{"formula": "infinite-layer SrCuO2", "case": "shear strain of +6.75% between the [110] and [001] directions", "xc": "HSE06", "computed band gap [eV]": 0.00, "experiment": "unstrained SrCuO2 (phase not stated): optical gap = 1.8 eV (charge-transfer gap)"}
{"formula": "cubic TiNb", "sg": "Fd-3m, #227", "xc": "rev-vdW-DF2", "density of states within about 0.2 eV of the Fermi level [states/eV per atom]": 1.988, "mean Fermi velocity [10⁵ m/s]": 3.293}
{"formula": "tetragonal TaWCo6", "sg": "P4/mmm, #123", "xc": "MACE-MPA-0 (machine-learned potential)", "lowest optical phonon at the zone centre (negative if imaginary) [cm⁻¹]": 112.4}
{"formula": "tetragonal In3Ga2Al2P7", "sg": "I-4m2, #119", "xc": "PET-OMAD-S (machine-learned potential)", "shear modulus (Hill average) [GPa]": 36.11, "Young's modulus (Hill average) [GPa]": 93.07, "elastic constant C11 [GPa]": 130.8, "elastic constant C12 [GPa]": 32.62, "elastic constant C13 [GPa]": 56.91, "elastic constant C33 [GPa]": 106.1}
{"formula": "trigonal Ti6N", "sg": "P-31m, #162", "case": "biaxial ε∥ = +1.5%, (0001) plane", "xc": "HSE06", "computed band gap [eV]": 0.00}
{"formula": "monoclinic Sc2ZrPdPt2", "sg": "C2/c, #15", "xc": "r²SCAN", "remark": "doubtful: the cell and its end members may not have kept one structure", "energy of mixing from Sc2ZrPt3 and Sc2ZrPd3 in the Immm structure [meV/atom]": 1.240}
{"formula": "GaAl4N5", "sg": "Immm", "case": "at 6 GPa", "xc": "GGA-PBEsol", "lowest optical phonon at the zone centre (negative if imaginary) [cm⁻¹]": 176.4, "mean lattice thermal conductivity at 300 K [W/(m K)]": 34.85, "mean lattice thermal conductivity at 300 K with a single isotope of each element [W/(m K)]": 35.08}
{"formula": "rhombohedral LiScPb2O6", "sg": "R3, #146", "case": "[11-20] axis strained by +1.6%, remaining dimensions unchanged", "xc": "GGA-PBEsol", "remark": "doubtful", "static permittivity": 19.6}
{"formula": "DyAg3Ga2", "sg": "P6/mmm", "case": "on the lattice of DyCu3Ga2", "xc": "LDA+U", "remark": "doubtful: the cells may be in different spin or electronic states, so their differences needn't come from the stated change", "net moment [μB per atom]": 0.87}
{"formula": "tetragonal Mg3TaPd4", "sg": "P4/mmm, #123", "xc": "TPSS", "density of states within about 0.2 eV of the Fermi level [states/eV per atom]": 0.438}
{"formula": "orthorhombic ZrTi2Si6", "sg": "C222, #21", "xc": "HSE06", "energy of formation [eV per atom]": -0.53}
{"formula": "cubic Sc3Ga", "sg": "Pm-3m, #221", "xc": "SevenNet-0 (machine-learned potential)", "remark": "without LO-TO splitting", "top optical phonon [cm⁻¹]": 199}
{"formula": "monoclinic Al2AsPSe8", "sg": "C2, #5", "xc": "r2SCAN+D3(BJ)", "remark": "doubtful: it relaxed to a cell whose proportions differ from the given one's by over 8%", "hole mass (harmonic mean over directions) [m_e]": 0.826, "shear modulus (Hill average) [GPa]": 8.98, "Young's modulus (Hill average) [GPa]": 22.99, "Poisson's ratio (Hill average)": 0.280, "longitudinal speed of sound in a polycrystal [km/s]": 2.689}
{"formula": "InGaAlSb3", "sg": "Cm", "xc": "PET-OMAD-S (machine-learned potential)", "remark": "without LO-TO splitting", "top optical phonon [cm⁻¹]": 303}
{"formula": "tetragonal TaNbWMo", "sg": "I4/mmm, #139", "case": "biaxial ε∥ = -0.5%, (001) plane", "xc": "HSE06", "computed band gap [eV]": 0.00}
{"formula": "triclinic Au2CdZn3AlGaS8", "sg": "P1, #1", "xc": "r²SCAN", "bulk modulus [GPa]": 58}
{"formula": "monoclinic Li2LaBiSe2S2", "sg": "P2/m, #10", "xc": "PET-MAD-S 1.6+D3(BJ) (machine-learned potential)", "energy of formation [eV per atom]": -1.48}
{"formula": "Ru3AuAl4", "sg": "Pmmm", "xc": "PET-MAD-S 1.6 (machine-learned potential)", "lowest optical phonon at the zone centre (negative if imaginary) [cm⁻¹]": 99.45}
{"formula": "tetragonal Au2HgGeTe4", "sg": "I-42m, #121", "case": "-1% [100] uniaxial strain", "xc": "GGA-PBEsol", "density of states within about 0.2 eV of the Fermi level [states/eV per atom]": 0.170, "energy relative to the unstrained cell [meV/atom]": 0.239, "uniaxial stress, positive in tension [GPa]": -0.243}
{"formula": "trigonal Cu2AlSi2", "sg": "P-3m1, #164", "xc": "r2SCAN+rVV10", "energy of formation [eV per atom]": 0.14}
{"formula": "cubic RbTaF6", "sg": "Fm-3m, #225", "xc": "LDA", "volume [Å³ per atom]": 23.8}
{"formula": "rhombohedral In2Al5Sb7", "sg": "R3m, #160", "xc": "GAM", "volume [Å³ per atom]": 32.9}
{"formula": "orthorhombic ZrZn5", "sg": "Cmmm, #65", "xc": "HSE06", "remark": "without LO-TO splitting", "top optical phonon [cm⁻¹]": 225}
{"formula": "monoclinic CsRbPb2STe2", "sg": "Cm, #8", "case": "shear strain of +3.6% between the [001] and [010] directions", "xc": "r²SCAN", "energy relative to the unstrained cell [meV/atom]": 1.195, "shear stress [GPa]": 0.243}